Calculations on the reaction PF3* → PF2* + F* on Pt(111) with r²SCAN+rVV10//rev-vdW-DF2 (remark: the same calculation in rev-vdW-DF2 missed its lab check) yield an activation barrier from the adsorbed reactant of 1.40 eV and an energy of the transition state relative to the gas-phase reactant of -0.88 eV.

With r²SCAN+rVV10//rev-vdW-DF2, we obtain for Ta(CH₃)₃(NH₃)Cl₂* → Ta(CH₃)₃Cl₂* + NH₃* on the N-terminated ε-TaN(101̄1) surface (remark: the same calculation in rev-vdW-DF2 missed its lab check) an activation barrier from the adsorbed reactant of 0.60 eV.

With RPBE//rev-vdW-DF2, we obtain for the reaction Si2H6* → SiH3SiH2* + H* on Si-terminated IrSi(011) (axes b < a < c) precovered with 5.1 F per nm² (1.57 nm² cell) (remark: an adsorbed state may be short-lived; it may split as it lands; the reactant is unbound in this method, so this means little) an activation barrier from the adsorbed reactant of 0.18 eV.

Calculations on the reaction RhCl(CO)2* → RhCl(CO)* + CO* on Si-terminated MnP-type RhSi(011) (axes b < a < c) precovered with 3.8 N(CH3)2 per nm² (1.58 nm² surface supercell) with RPBE//rev-vdW-DF2 yield an activation barrier from the adsorbed reactant of 1.02 eV, an energy of the transition state relative to the gas-phase reactant of 0.17 eV and an energy of the transition state less that on the clean surface, both relative to the gas of 2.03 eV.

Calculations on the reaction CH3OH* → CH2OH* + H* on Rh(111) precovered with 1.3 hfac per nm² (1.57 nm² cell, hfac: hexafluoroacetylacetonate) with rev-vdW-DF2 (remark: this method missed its lab check on clean surfaces' barriers) yield an activation barrier from the adsorbed reactant of 0.78 eV and a reverse activation barrier from the separately adsorbed products of 0.73 eV.

With RPBE//rev-vdW-DF2, we obtain for the reaction SiH₃CH₃* → CH₃* + SiH₃* on the Co/Si termination of CoSi(100) precovered by Cp at 1.9 per nm² (1.56 nm² surface supercell) (remark: it may split as it lands) an activation barrier from the adsorbed reactant of 1.30 eV.

With optB88-vdW//rev-vdW-DF2, we obtain for H atom transfer from adsorbed AlHI₂ to the Al-terminated Ni₂Al₃(101̄1) surface, leaving AlI₂* (remark: the same calculation in rev-vdW-DF2 missed its lab check) an activation barrier from the adsorbed reactant of 0.53 eV and an energy of the transition state relative to the gas-phase reactant of -2.25 eV.

With optB88-vdW//rev-vdW-DF2, we obtain for the loss of one F atom from adsorbed MoF₅ to the Mo(110) surface, leaving MoF₄* and F*, at a NH precoverage of 10.7 per nm² (1.12 nm² surface supercell) (remark: the same calculation in rev-vdW-DF2 missed its lab check on clean surfaces' barriers; the layer rearranges into a higher form than its reference, and a lower one may exist; an adsorbed state may be short-lived; it may split as it lands; the barrier may be too high, as the path starts above the reactants' lowest state; the saddle has no imaginary mode on a rigid slab) an activation barrier from the adsorbed reactant of 0.58 eV.

Calculations on AlHCl₂* → AlHCl* + Cl* over the clean Al-terminated D023-ZrAl₃(110) surface with r²SCAN+rVV10//rev-vdW-DF2 (remark: the same calculation in rev-vdW-DF2 missed its lab check) yield an activation barrier from the adsorbed reactant of 0.33 eV and an energy of the transition state relative to the gas-phase reactant of -2.01 eV.

With r²SCAN+rVV10//rev-vdW-DF2, we obtain for the elementary step H₂* → 2 H* on the Al/Ir-terminated (110) surface of IrAl bearing 2.9 preadsorbed N(CH₃)₂ per nm² (1.02 nm² surface supercell) (remark: the same calculation in rev-vdW-DF2 missed its lab check on clean surfaces' barriers; the saddle is mainly another motion than the bond's breaking) an activation barrier from the adsorbed reactant of 0.15 eV, a reverse activation barrier from the separately adsorbed products of 1.83 eV and an energy of the transition state relative to the gas-phase reactant of 0.08 eV.

Calculations on the reaction Ir(MeCp)(cod)* → Ir(cyclo[C(CH2)CHCHCHCH])(cod)* + H* on Ir(211) precovered with 7.7 NH per nm² (1.82 nm² cell, cod: 1,5-cyclooctadiene) with r²SCAN+rVV10//rev-vdW-DF2 (remark: the same calculation in rev-vdW-DF2 missed its lab check on clean surfaces' barriers) yield an activation barrier from the adsorbed reactant of 1.39 eV and an energy of the transition state relative to the gas-phase reactant of 0.12 eV.

Calculations on the surface reaction RuO₂_ads → RuO_ads + O_ads on RuAl(110), Al/Ru termination with RPBE//rev-vdW-DF2 yield an activation barrier from the adsorbed reactant of 0.14 eV and an energy of the transition state relative to the gas-phase reactant of -3.58 eV.

With r²SCAN+rVV10//rev-vdW-DF2, we obtain for the reaction Co(tmeda)Cl2* → Co(CH3N(CH2)CH2CH2N(CH3)CH3)Cl2* + H* on Si-terminated CoSi2(111) (tmeda: tetramethylethylenediamine) (remark: the same calculation in rev-vdW-DF2 missed its lab check; the barrier may be far too high, as the path may not begin at the reactant's lowest pose) an activation barrier from the adsorbed reactant of 1.34 eV.

With rev-vdW-DF2, we obtain for the surface step SiH₃CH₃* → CH₃* + SiH₃* on Si-terminated tetragonal WSi₂(112) with a preadsorbed Br coverage of 6.4 nm⁻² (1.24 nm² surface supercell) (remark: this method missed its lab check on clean surfaces' barriers; the surface itself rearranges; the layer has a lower arrangement that the search missed; the layer rearranges into a higher form than its reference, and a lower one may exist; only an estimate, as no saddle converged) an activation barrier from the adsorbed reactant of 2.42 eV.

Calculations on SiH₃SiHSiH₃(ads) → SiH₃SiH(ads) + SiH₃(ads) on NiSi(010) (Ni–Si termination, axis order b < a < c) with RPBE//rev-vdW-DF2 (remark: the surface itself rearranges; an adsorbate has partly split) yield an activation barrier from the adsorbed reactant of 0.23 eV.

With optB88-vdW//rev-vdW-DF2, we obtain for the reaction C2H4* → CH2CH* + H* on Al/Cu-terminated η2-CuAl(001) (axes b < c < a) (remark: the same calculation in rev-vdW-DF2 missed its lab check) an activation barrier from the adsorbed reactant of 1.33 eV and an energy of the transition state relative to the gas-phase reactant of -0.15 eV.

Calculations on the surface reaction TiF₄* → TiF₃* + F* on the silicon-terminated (111) face of C54-phase TiSi₂ at an initial CH₃ coverage of 8.8 per nm² (1.36 nm² surface supercell) with optB88-vdW//rev-vdW-DF2 (remark: the same calculation in rev-vdW-DF2 missed its lab check on clean surfaces' barriers; the surface itself rearranges; the layer rearranges into a higher form than its reference, and a lower one may exist; may include a further rebuilding of the surface; DFT didn't follow the whole path) yield an activation barrier from the adsorbed reactant of 1.42 eV, an energy of the transition state relative to the gas-phase reactant of 1.02 eV and an energy of the transition state less that on the clean surface, both relative to the gas of 1.21 eV.

Calculations on the reaction N2H4* → 2 NH2* on Ru(0001) precovered with 2.0 CH2CHCHCH2 per nm² (1.02 nm² cell) with RPBE//rev-vdW-DF2 yield an activation barrier from the adsorbed reactant of 0.31 eV, a reverse activation barrier from the separately adsorbed products of 2.09 eV and an energy of the transition state less that on the clean surface, both relative to the gas of 0.62 eV.

Calculations on hydrogen transfer to the surface (Si₃H₈* → SiH₃SiH₂SiH₂* + H*) on Si-terminated TaSi₂(101̄2) with an initial Si adatom density of 11.8 nm⁻² (1.53 nm² surface supercell) with r²SCAN+rVV10//rev-vdW-DF2 (remark: the same calculation in rev-vdW-DF2 missed its lab check on clean surfaces' barriers) yield an activation barrier from the adsorbed reactant of 0.47 eV, a reverse activation barrier from the separately adsorbed products of 1.90 eV and an energy of the transition state relative to the gas-phase reactant of -0.15 eV.

Calculations on H₂* → 2 H* on the (111) facet of Al₃Sc, Al/Sc-terminated and precovered with 6.0 I per nm² (1.16 nm² surface supercell) with RPBE//rev-vdW-DF2 yield an activation barrier from the adsorbed reactant of 0.70 eV, a reverse activation barrier from the separately adsorbed products of 0.96 eV and an energy of the transition state relative to the gas-phase reactant of 0.71 eV.

Calculations on the reaction Pt(CH3)2(Cp)* → Pt(CH3)(Cp)* + CH3* on Si-terminated PtSi(011) (axes b < a < c) with optB88-vdW//rev-vdW-DF2 (remark: the same calculation in rev-vdW-DF2 missed its lab check) yield an activation barrier from the adsorbed reactant of 0.51 eV.

Calculations on the CH₃CH(CH₂)CH₃ dissociation step Al(CH₃CH(CH₂)CH₃)3* → Al(CH₃CH(CH₂)CH₃)2* + CH₃CH(CH₂)CH₃* on Al/Ni-terminated NiAl(110), Cl precoverage 6.1 nm⁻² (1.64 nm² surface supercell) with optB88-vdW//rev-vdW-DF2 (remark: the same calculation in rev-vdW-DF2 missed its lab check on clean surfaces' barriers; the layer rearranges into a higher form than its reference, and a lower one may exist; an adsorbed state may be short-lived; it may split as it lands; the saddle has no imaginary mode on a rigid slab; the search may have missed a lower arrangement of the layer; the saddle is mainly another motion than the bond's breaking) yield an activation barrier from the adsorbed reactant of 0.37 eV.

Calculations on CH₃C(C)CH* dissociating to CH₃CC* + CH* on Al/Cu-terminated θ-CuAl₂ (101) with r²SCAN+rVV10//rev-vdW-DF2 (remark: the same calculation in rev-vdW-DF2 missed its lab check) yield an activation barrier from the adsorbed reactant of 1.59 eV.

With r²SCAN+rVV10//rev-vdW-DF2, we obtain for the reaction NbI5* → NbI4* + I* on Si-terminated NbSi2(10-12) precovered with 6.5 CH3 per nm² (1.53 nm² cell) (remark: the same calculation in rev-vdW-DF2 missed its lab check on clean surfaces' barriers; the surface itself rearranges; includes a transfer of charge that depends on the cell, and is probably overstated; the barrier may be far too high, as the path may not begin at the reactant's lowest pose; the layer rearranges into a higher form than its reference, and a lower one may exist; may include a further rebuilding of the surface) an activation barrier from the adsorbed reactant of 2.35 eV.

With rev-vdW-DF2, we obtain for the surface reaction Hf(N(CH₃)₂)(C5H5)* → Hf(N(CH₃)₂)* + C5H5* on HfN(100) (Hf/N termination) (remark: this method missed its lab check; close to its periodic image, so may depend on the cell's size) an activation barrier from the adsorbed reactant of 1.92 eV.

With rev-vdW-DF2, we obtain for hydrogen loss from adsorbed SiH₃Br (SiH₃Br* → SiH₂Br* + H*) on the Mo/Si-terminated (110) slab of tetragonal MoSi₂ (remark: this method missed its lab check; it probably has a faster way to split; the saddle is mainly another motion than the bond's breaking; further bonds break past the saddle) an activation barrier from the adsorbed reactant of 0.51 eV and an energy of the transition state relative to the gas-phase reactant of -1.28 eV.

Calculations on the reaction MoCl2* → MoCl* + Cl* on Si-terminated Mo5Si3(110) with optB88-vdW//rev-vdW-DF2 (remark: the same calculation in rev-vdW-DF2 missed its lab check; the barrier may be too low, as DFT didn't follow the whole path) yield an activation barrier from the adsorbed reactant of 1.19 eV.

With RPBE//rev-vdW-DF2, we obtain for SiF₂N(CH₃)₂* dissociation into N(CH₃)₂* and SiF₂* on the Si/Ti-terminated Ti₅Si₃(0001) surface (remark: the program warned about an electronic state; the barrier may be too low, as DFT didn't follow the whole path) an activation barrier from the adsorbed reactant of 1.27 eV.